## Ca2Pt5P2 in P4/mmm, no. 123
DFT-r2SCAN results
⟨V_Bader⟩(Ca): 11.3 Å³
⟨V_Bader⟩(Pt): 19.6 Å³
⟨V_Bader⟩(P): 14.5 Å³

## EuCu2 in Imma, no. 74
DFT-r2SCAN results
mean net atomic charge of Eu from Bader analysis: 1.22 e
mean net atomic charge of Cu from Bader analysis: -0.61 e

## C11H16ClN5O2 in Cc, no. 9
r²SCAN+rVV10 results
electron effective mass for density of states calculations: 16 mₑ
effective density of states at the conduction band edge at 300 K: 1.6e+21 cm⁻³
energy separation to the next conduction band: 0.00 eV
effective hole mass: 3.8 mₑ
valence-band density-of-states effective mass: 5.5 mₑ
Nv at 300 K: 3.3e+20 cm⁻³

## Zr2ZnSi2 in C2/m, no. 12
DFT-r2SCAN results
formation energy per atom: -0.74 eV per atom

## MgPtIn2 in Cmcm, no. 63
DFT-r2SCAN results
width of the photon-energy range with hyperbolic dispersion: 0.00 eV
average interband contribution to Im(ε) in the 800–2500 nm range: 30

## HfTiAg2Ge4 in P4mm, no. 99
DFT-r2SCAN results
lightness (L*): 81
colour parameter a*: 0.00
CIELAB b*: 4
CIELAB chroma: 4

## Ni13As2 in P-1
DFT-r2SCAN results
Ni 3d orbital occupancy per atom: 8.8
centroid of the occupied Ni 3d PDOS (EF = 0): -2.18 eV
As 4s orbital occupancy per atom: 1.7
centroid of the occupied As 4s PDOS (EF = 0): -12.63 eV
As 4p orbital occupancy per atom: 3.8
centroid of the occupied As 4p PDOS (EF = 0): -5.69 eV

## MoZnGa2 in I4/mmm, no. 139
DFT-r2SCAN results
magnitude of e²qQ/h at the Zn site: 21.8 MHz
highest nuclear quadrupole resonance frequency of zinc: 6.53 MHz
electric field gradient Vzz at Ga: -5.16 ×10²¹ V/m²
Ga quadrupolar asymmetry parameter ηQ: 0.00
magnitude of e²qQ/h at the Ga site: 21.3 MHz
highest nuclear quadrupole resonance frequency of gallium: 10.7 MHz

## triclinic bikitaite (Li2Al2Si4O11(OH)2·H2O)
DFT-r2SCAN results
electron effective mass along a direction 10° from [111]: 0.52 mₑ
electron effective mass along a direction 12° from [1−11]: 0.54 mₑ
electron effective mass along a direction 23° from [10−1]: 0.55 mₑ

## CaY5Rh6 in Immm
DFT-r2SCAN results
ε2^inter(0.5 eV): 61
ε2^inter(0.75 eV): 37
ε2^inter(1 eV): 33
ε2^inter(1.25 eV): 18
ε2^inter(1.5 eV): 13
ε2^inter(2 eV): 8.4

## NiInHfTe3 in P21/m, no. 11
r²SCAN+rVV10 results
density of electronic states at εF: 0.43 per eV per atom

## YbCdGe in P-62m
DFT-r2SCAN results
bulk modulus: 63 GPa